{"formula": "Sc2TiO5", "sg": "Cmcm", "xc": "r2SCAN", "B/G ratio": 2.53, "speed of longitudinal sound waves [km/s]": 8.61, "S-wave velocity V_S [km/s]": 4.39, "average speed of sound [km/s]": 4.91, "Debye temperature (Θ_D) [K]": 631, "theoretical minimum κ_L [W m-1 K-1]": 1.8}
{"formula": "ScMg2Zr2", "sg": "I4/mmm", "xc": "r2SCAN", "remark": "metallic, and in good metals electrons carry most of the heat", "B/G ratio": 1.85, "speed of longitudinal sound waves [km/s]": 5.22, "S-wave velocity V_S [km/s]": 2.92, "average speed of sound [km/s]": 3.25, "Debye temperature (Θ_D) [K]": 342, "theoretical minimum κ_L [W m-1 K-1]": 0.77}
{"formula": "AgCoIrO6", "sg": "P-31c", "xc": "r²SCAN+U", "remark": "metallic, and in good metals electrons carry most of the heat", "B/G ratio": 3.07, "speed of longitudinal sound waves [km/s]": 4.62, "S-wave velocity V_S [km/s]": 2.20, "average speed of sound [km/s]": 2.48, "Debye temperature (Θ_D) [K]": 332, "theoretical minimum κ_L [W m-1 K-1]": 1.0}
{"formula": "BaNi6B4", "sg": "P-3m1", "xc": "r2SCAN", "remark": "metallic, and in good metals electrons carry most of the heat", "B/G ratio": 3.56, "speed of longitudinal sound waves [km/s]": 5.80, "S-wave velocity V_S [km/s]": 2.62, "average speed of sound [km/s]": 2.96, "Debye temperature (Θ_D) [K]": 381, "theoretical minimum κ_L [W m-1 K-1]": 1.2}
{"formula": "NbMo3B4", "sg": "Amm2", "xc": "r2SCAN", "remark": "metallic, and in good metals electrons carry most of the heat", "B/G ratio": 1.52, "speed of longitudinal sound waves [km/s]": 8.35, "S-wave velocity V_S [km/s]": 4.94, "average speed of sound [km/s]": 5.48, "Debye temperature (Θ_D) [K]": 743, "theoretical minimum κ_L [W m-1 K-1]": 2.1}
{"formula": "BaCuCrTe3", "sg": "P21/m", "xc": "r²SCAN+rVV10", "B/G ratio": 1.84, "speed of longitudinal sound waves [km/s]": 3.40, "S-wave velocity V_S [km/s]": 1.91, "average speed of sound [km/s]": 2.12, "Debye temperature (Θ_D) [K]": 208, "theoretical minimum κ_L [W m-1 K-1]": 0.43}
{"formula": "La3BiTe2", "sg": "Immm", "xc": "r²SCAN+rVV10", "remark": "metallic, and in good metals electrons carry most of the heat", "B/G ratio": 1.99, "speed of longitudinal sound waves [km/s]": 3.71, "S-wave velocity V_S [km/s]": 2.04, "average speed of sound [km/s]": 2.27, "Debye temperature (Θ_D) [K]": 207, "theoretical minimum κ_L [W m-1 K-1]": 0.41}
{"formula": "Er5Ni2Te2", "sg": "Cmcm", "xc": "r2SCAN", "remark": "metallic, and in good metals electrons carry most of the heat", "B/G ratio": 2.03, "speed of longitudinal sound waves [km/s]": 3.40, "S-wave velocity V_S [km/s]": 1.85, "average speed of sound [km/s]": 2.07, "Debye temperature (Θ_D) [K]": 213, "theoretical minimum κ_L [W m-1 K-1]": 0.47}
{"formula": "Sc3GaC", "sg": "Pm-3m", "xc": "r2SCAN", "remark": "metallic, and in good metals electrons carry most of the heat", "B/G ratio": 1.15, "speed of longitudinal sound waves [km/s]": 7.59, "S-wave velocity V_S [km/s]": 4.82, "average speed of sound [km/s]": 5.30, "Debye temperature (Θ_D) [K]": 604, "theoretical minimum κ_L [W m-1 K-1]": 1.4}
{"formula": "Sr5BiP2", "sg": "I4/mcm", "xc": "r²SCAN+rVV10", "B/G ratio": 1.33, "speed of longitudinal sound waves [km/s]": 4.02, "S-wave velocity V_S [km/s]": 2.46, "average speed of sound [km/s]": 2.72, "Debye temperature (Θ_D) [K]": 253, "theoretical minimum κ_L [W m-1 K-1]": 0.49}
{"formula": "Hf4NiP", "sg": "P4/mcc", "xc": "r2SCAN", "remark": "metallic, and in good metals electrons carry most of the heat", "B/G ratio": 2.14, "speed of longitudinal sound waves [km/s]": 4.37, "S-wave velocity V_S [km/s]": 2.35, "average speed of sound [km/s]": 2.62, "Debye temperature (Θ_D) [K]": 299, "theoretical minimum κ_L [W m-1 K-1]": 0.74}
{"formula": "Ba2ZnSbP", "sg": "P21/m", "xc": "r²SCAN+rVV10", "B/G ratio": 1.84, "speed of longitudinal sound waves [km/s]": 3.46, "S-wave velocity V_S [km/s]": 1.94, "average speed of sound [km/s]": 2.16, "Debye temperature (Θ_D) [K]": 199, "theoretical minimum κ_L [W m-1 K-1]": 0.39}